Simulation summary

BaCdThTe4 (space group Ama2) by r²SCAN+rVV10 → ρ_calc 6.28 g/cc, energy above the convex hull of competing phases 157 meV atom⁻¹, energy of cohesion 4.07 eV/atom